Eu4IrPt3 in Pmm2, #25; DFT-r2SCAN; largest local moment 6.69 μB; magnetization 1.63 T; abs(P(EF)) 91 %; E(lowest non-FM order) − E(FM) 8 meV per magnetic atom
ScMo2B4 in Immm; DFT-r2SCAN; magnetic moment per atom 0.00 μB per atom
TaVC2 in R-3m, #166; DFT-r2SCAN; largest local moment 0.58 μB; magnetization 0.00 T; abs(P(EF)) 0.0 %; E(lowest non-FM order) − E(FM) -10 meV per magnetic atom
RhBe5 in F-43m, #216; DFT-r2SCAN; E_form -0.39 eV per atom
ZnBeGe2N4 in Pmm2, #25; r2SCANh; calculated minimum direct band gap 3.26 eV; density 5.65 g/cm^3
CoBrCl in Pmn21, #31; DFT-r2SCAN; volume 21.8 Å³/atom
ordered ThGe0.5Si0.5 in Cm, #8; DFT-r2SCAN; volume 25.3 Å³/atom
CsTlSn2Po6 in P1, #1; DFT-r2SCAN; calculated band-gap energy 0.58 eV
GaCrSe3 in Pnma, #62; DFT-r2SCAN; density 4.93 g/cm^3; decomposition energy (negative if stable) -26 meV per atom; cohesive energy 3.58 eV per atom
Li6Mg4O7 in R-3m, #166; DFT-HSE06; calculated minimum direct band gap 6.69 eV
Eu3AsCl3 in Pm-3m; r2SCAN+rVV10; largest local moment 6.83 μB; magnetization 1.19 T; abs(P(EF)) 100 %; E(lowest non-FM order) − E(FM) 22 meV per magnetic atom
Cs3Ag2O4 in Cmcm, #63, compare: mixture; LDA against the same mixture; LDA energy relative to the mixture of competing phases -39 meV per atom
LiSnF3 in R-3; HSE06+D3; calculated minimum direct band gap 4.65 eV; density 4.01 g/cm^3; decomposition energy (negative if stable) 35 meV per atom
Li5AlTe4 in P21/m, #11; PBE+D3; E_form -0.89 eV per atom
TlMnO3 in R-3, #148; r2SCAN+U; magnetic moment per atom 0.80 μB per atom
B2 HfCo in Pm-3m, no spin; DFT-r2SCAN; G 51 GPa; Young's modulus 138 GPa
Ba2PdO2I2 in I4/mmm, #139; r2SCAN+rVV10; E_form -1.92 eV per atom
LaNi2Ge2 in I4/mmm, no spin; DFT-r2SCAN; density 7.69 g/cm^3; cohesive energy 4.90 eV per atom; DOS at the Fermi level 0.796 per eV per atom
YbF3 in Pnma; DFT-r2SCAN (remark: the magnetic order is undecided); magnetic moment per atom 0.25 μB per atom
FeSi-type OsSi in P213; r2SCAN+rVV10; incompressibility 231 GPa
CsTl3F4 in R3m; DFT-r2SCAN; volume 24.6 Å³/atom
Os4Be2Si3 in I4/mmm; DFT-r2SCAN; volume 11.9 Å³/atom
Ba2YCuO4 in P4/mmm, #123; DFT-r2SCAN; E_form -2.70 eV per atom
Cs2Fe2O3Se in Pma2, #28; DFT-r2SCAN; density 4.68 g/cm^3; decomposition energy (negative if stable) 10 meV per atom; cohesive energy 4.29 eV per atom